compound	space group	system	functional	remark	result	measured
Ag1 Ti2(0 0 1) surface	I4/mmm, tetragonal	d_slab = 17.8 Å	LDA (VWN)	-	calculated energy gap 0.0 eV	-
HfWVIrO8	Pmmm	-	MACE-MPA-0 (machine-learned potential)	-	isotropic shear modulus μ (Hill approximation) 69.97 GPa; polycrystalline Young's modulus (Hill) 187.5 GPa; highest zone-center phonon frequency of the computed cell 742.5 cm-1; HfWV2O8–HfWIr2O8 mixing energy (Pmmm endmembers as reference) -13.09 meV atom⁻¹	-
α-quartz GeO2(0001) surface	P3_221, trigonal	d_slab = 5.7 Å	HSE06	-	E_vac − E_CBM 5.8 eV	-
Al3 N3 P1 Y1	Cm, monoclinic	-	SCAN	-	orientationally averaged effective hole mass (harmonic average) 0.423 m₀	-
As1 Ga2 Sb1	P3m1, trigonal	S_As center, 25% S-doped	r2SCAN	-	N(E) within ~0.4 eV of EF 0.192 states/eV per atom	-
TiTaC2	R-3m	(11-20) surface, 9.3 Å film	PBEsol	-	work function Φ 4.1 eV	-
As1 In2 P1	P3m1, trigonal	neutral As_P center, supercell size: 36 atoms	PBEsol	-	mean outward relaxation of the nearest neighbours around the defect 0.062 Å; max. displacement of host atoms 0.075 Å	-
low quartz (SiO2)	-	(0001) face, d_slab = 5.4 Å	PBE+D3	-	E_vac − E_CBM 4.9 eV	SiO2 (amorphous): electron affinity 0.9 eV (298 K)
Mo1 N3 Ta1 W1	R3, rhombohedral	-	PBE	-	N(E) within ~0.4 eV of EF 0.487 states/eV per atom	-
S2 Se2 Sn1 Zr1	P2/m, monoclinic	2D sheet, 2-layer	PBE+D3(BJ)	-	⟨dNN⟩ 2.609 Å; vertical distance between the top and bottom atoms 9.284 Å; average spacing between adjacent layers 5.986 Å	-
Ge2 N2 O1	Cmc2_1, orthorhombic	neutral V_O center, supercell size: 30 atoms	PBEsol	-	mean outward relaxation of the nearest neighbours around the defect -0.265 Å; max. displacement of host atoms 0.300 Å	-
C1 Ge1 Si6	R3, rhombohedral	-	PET-OMAD-S (machine-learned potential)	-	V/N 16 Å3/atom	-
BaSrTe4O12	Amm2	-	PBEsol	-	formation enthalpy -1.6 eV per atom	-
Bi1 Sb1 Se1 Te2(0 1 0) surface	Cm, monoclinic	d_slab = 6.4 Å	PBEsol	-	⟨dNN⟩ 2.764 Å; height difference between the highest and lowest nuclei in the film 4.874 Å; minimum atomic pair distance r_min 2.514 Å	-
LiNbF6	R-3	Mo substituting for Nb, 1 in 4	PBEsol	-	total magnetization of the cell 1 μ_B; largest on-site spin moment 0.806 μ_B	-
Hg2 K1 O4 Rb3	Amm2, orthorhombic	-	PBEsol	-	K2HgO2–Rb2HgO2 mixing energy (I4/mmm endmembers as reference) 5.243 meV atom⁻¹	-
Ta1 W1(0 1 0) surface	Cmmm, orthorhombic	d_slab = 13.9 Å	MACE-MPA-0 (machine-learned potential)	-	surface energy γ 2.8 J/m²	-
Cd2 Hf1 O6 Ti1	R3, rhombohedral	-	PBEsol	-	formation enthalpy -2.5 eV per atom	-
Cr3CuC	Pm-3m	-	PBEsol	-	V/N 11 Å3/atom	-
As3 Ga1 In2(11-20) surface	P3m1, trigonal	d_slab = 8.6 Å	HSE06	-	E_vac − E_CBM 3.9 eV	-
CsCl-type ScAg(1 1 0) surface	-	d_slab = 12.2 Å	PBE	-	N(E) within ~0.2 eV of EF 1.016 states/eV per atom	-
Al5N2P2As	R3m	neutral Cu interstitial, 30-atom cell, from the pure elements	PET-OMat-S (machine-learned potential)	-	defect formation energy 0.8 eV	-
CoNiSi4	R-3m	neutral H interstitial, 24-atom cell	PBE	doubtful: the average over energy may be far from the value at the Fermi level itself, and can even change the other way	N(E) within ~0.4 eV of EF 0.168 states/eV per atom	-
Al1 N2 Sc1	Pna2_1, orthorhombic	-	PET-OMat-S (machine-learned potential)	-	formation enthalpy -1.6 eV per atom	-
A-type Y2O3	-	-	PBEsol	-	orientationally averaged effective hole mass (harmonic average) 0.886 m₀	-
marcasite-type RuSb2	-	neutral Sb_Ru center, +0.8% biaxial strain in the (001) plane, 24-atom supercell	PBE	-	mean outward relaxation of the nearest neighbours around the defect 0.266 Å; max. displacement of host atoms 0.367 Å	-
C4 Si3 Sn1	P-43m, cubic	-	PBEsol	-	formation enthalpy 0.1 eV per atom	-
Bi1 S4 Ta1	Cm, monoclinic	2D sheet, 4-layer	r2SCAN	-	work function Φ 6.3 eV	-
Hg3 Te4 Zn1	P-43m, cubic	-	Stillinger-Weber (force field)	-	bulk modulus K 45 GPa	-
Be12 Ta1	C2/m, monoclinic	neutral Ta_Be center (14-fold site), supercell size: 26 atoms	PBE	-	N(E) within ~0.4 eV of EF 0.192 states/eV per atom	-
Ge1 O4 Si1(1 1 0) surface	C222_1, orthorhombic	d_slab = 15.0 Å	LDA	-	ionization potential 8.6 eV	-
Cd1 Pb1 Te2(11-20) surface	R-3m, rhombohedral	d_slab = 4.5 Å	r2SCAN+rVV10	-	calculated minimum direct band gap 1.709 eV	-